Calculated properties

* clean Si0.5Ge0.5(100)-p(2×2) with buckled dimers, C atom (bonded to 3 H and C) of intact adsorbed EtSH, coverage = 0.82/nm2: PBEsol ΔSCF on r2SCAN+rVV10 geometries (remark: its lab check passed, but had no case like this; one random arrangement of the alloy) C 1s core-level binding energy (CLBE, from the surface's pre-adsorption vacuum level, aligned to one measured peak) 290.31 eV
* wurtzite ZnO in P63mc, defect pair of zinc-site aluminum and zinc-site copper (Al_Zn–Cu_Zn), charge 0, atom: O with 1 Al at 1.80 Å and 3 Zn at 2.02 to 2.03 Å, 1.8 Å from the defect: PBEsol ΔSCF on r2SCAN geometries (remark: such values missed their lab check) O 1s core-electron binding energy shift (ΔCEBE) relative to the pristine lattice 0.57 eV
* alpha-GaN, defect pair of nitrogen-site arsenic and nitrogen-site fluorine (As_N–F_N), charge +1, spin 1/2, about C1 symmetry, nucleus: Ga with 2 N at 1.92 Å and 1 As at 2.28 Å, with the most spin: DD-PBE0 on HSE06 geometries (remark: this charge is never the stable one; the isotropic part lacks core polarization) ⁶⁹Ga isotropic hyperfine coupling 1266 MHz, b(⁶⁹Ga) (axial hf term, A∥ = a + 2b) 83.8 MHz
* NiAl in Pm-3m, boron atoms randomly occupying aluminum lattice sites, 2.8 defects per 100 lattice sites, i.e. 6% of the Al sublattice: r2SCAN on PBEsol geometries (remark: many defects may have changed form on relaxing) density of states at the Fermi level 0.37 states/(eV atom)
* a CuInP2S6-type monolayer of CuBiP2S6, uniform polarization reversal at fixed lattice, starting with the dipole pointing up, s is the path length over all atoms: r2SCAN+rVV10 (remark: not checked against measurements) electrostatic potential difference at s = 0.3 Å (top vacuum minus bottom vacuum) 0.27 V, electrostatic potential difference at s = 0.69 Å (top vacuum minus bottom vacuum) 0.21 V, electrostatic potential difference at s = 0.99 Å (top vacuum minus bottom vacuum) 0.14 V, electrostatic potential difference at s = 1.39 Å (top vacuum minus bottom vacuum) 0.08 V, electrostatic potential difference at s = 1.73 Å (top vacuum minus bottom vacuum) 0.04 V, electrostatic potential difference at s = 2.01 Å (top vacuum minus bottom vacuum) 0.00 V
* the gas-phase dissociation RhCp(NCMe) → RhCp + MeCN, NCMe: acetonitrile: PBE0-D3(BJ)//ωB97X-D3(BJ) (remark: not checked against measurements) 0 K bond dissociation energy 1.59 eV
* Mo(110)-(2×1)-O (θ = 1/2, 3-fold hollow sites), C atom (in C6H18HfN3; bonded to 3 H and N; one of 6 alike) of reacted Hf(NMe2)4 (split into C6H18HfN3 (on Mo and O) and C2H6N (on Mo)), coverage = 0.89/nm2: PBEsol ΔSCF on r2SCAN+rVV10 geometries (remark: not checked against measurements; other products may be lower) core-level C 1s binding-energy shift (relative to C bonded to 3 H and N in gaseous Hf(NMe2)4, a mean over 8 such atoms, after adding the adsorbate-free surface's work function) -0.53 eV
* amorphous In-Ga oxide (In:Ga = 3:1), O atom (bonded to 3 In and 1 Ga; 2.95 Å from the defect) at an O vacancy (charge +2; the missing O was bonded to 2 In and 2 Ga; nearest metals Ga at 2.3 Å, In at 2.3 Å, Ga at 2.4 Å, In at 2.6 Å and Ga at 3.4 Å): r2SCAN meta-GGA (remark: such values missed their lab check; a learned potential made the glass; includes a lasting rearrangement of the glass) ¹⁷O C_Q 3.27 MHz, η (EFG) 0.48
* CO/AlN(10-10) with Al–F capping on every top Al and N–H capping on every top N, not dissociated, surface concentration 1.08E14 cm-2: ωB97M-V//r2SCAN+rVV10 (remark: not checked against measurements) adsorption energy E_ads (negative = exothermic) -0.27 eV
* a-InGaO (In:Ga = 1:2), In atom (bonded to 5 O; to 6 O without the defect; 2.58 Å from the defect) at an O vacancy (charge 0; the missing O was bonded to 2 In and 2 Ga; nearest metals In at 1.8 Å, Ga at 2.1 Å, Ga at 2.1 Å, In at 2.6 Å and Ga at 3.3 Å): r2SCAN meta-GGA (remark: not checked against measurements; a learned potential made the glass; with the core hole its sign may differ) ΔEB(In 1s, initial state) with respect to the pristine-film In average 0.18 eV, initial-state In 1s core-level shift (CLS) from the same atom's binding energy in the pristine structure 0.36 eV
* Ge–Ge bond scission in Ge(GeH3)2(OH)-GeH3 (Ge cluster model) by aqueous HF2⁻ in the presence of NH4⁺, explicit solvation by 3 extra waters, 1 molar etchant in preassociated form, associative channel, distinct from the lowest channel identified: ωB97M-V/SMD//B3LYP-D4 (remark: this method missed its lab check; rough, as a constrained structure stands in for a saddle; ωB97M-V's barriers for Ge and SiGe are far above those from measured etch rates) ΔG‡ at 25 °C (maximum rise in G from the reactants or any prior minimum) 134.1 kJ/mol
* wurtzite GaN with Li on 12.5% of the cation sites and Ta on 12.5% of the cation sites, stress-free, one quasi-random Ga36Li6Ta6N48 cell, lowest unconstrained path found for polarization reversal in 48 formula units: HSE06 on r2SCAN+rVV10 geometries calculated bandgap (at the transition state) 1.48 eV
* cubic Y2O3 in Ia-3, defect pair of yttrium-site hafnium and the oxygen vacancy (Hf_Y–V_O), charge 0, spin 1/2, on the Y site with 6 O at a mean 2.28 Å, about C1 symmetry, nucleus: O with 4 Y at 2.22 to 2.29 Å, 4.28 Å from the atom with the most spin: HSE06 hybrid DFT site-projected net spin of p character (PAW sphere) 0.011 electrons
* Si-Ge bond oxidation in an aqueous medium with H2O2 as the oxidizing agent (SiGe represented by a Si(GeH3)(OH)2-GeH3 cluster), etchant 1 mol dm⁻³, 1 additional explicit solvent water, stepwise oxidation: ωB97M-V/C-PCM//B3LYP-D4 (remark: this method missed its lab check; ωB97M-V's barriers for Ge and SiGe are far above those from measured etch rates) ΔG‡ at 25 °C (maximum rise in G from the reactants or any prior minimum) 106.5 kJ/mol, decadic logarithm of the Eyring–Polanyi rate per bond in s⁻¹ at 25 °C with etchant at 1 mol dm⁻³ -5.9
* oxidative addition Pt(CH3)2(g) + H2S(g) → PtH(CH3)2(SH)(g): PBE0-D3(BJ)//ωB97X-D3(BJ) (remark: the same calculation in ωB97M-V missed its lab check on activation energies) enthalpy of activation at 298 K (singlet pathway, from separated reactants) -50.8 kJ/mol
* a-SiO2 slab carrying 1.4 free OH per nm² of surface, etch step (*O)2SiF2 + HCl(g) → (*O)SiClF2 + *OH (HCl breaking the Si-O back bond; once the site has reacted with 1 HF), at the silicon atom that originally has 1.58 and 1.58 Å Si-F bonds and 1.59 and 1.61 Å Si-O bonds, losing the 1.59 Å bond, 1.45 nm² per cell: HSE06-D3(BJ)//r2SCAN+rVV10 with a ωB97M-V cluster correction (remark: not checked against measurements; one patch of a glass that a learned potential made; one site of one small amorphous model; the surface is metastable, as it has a lower form) energy change on adsorption of the intact reactant (negative if bound) -0.35 eV, energy of reaction (infinitely separated reactants to product) 0.22 eV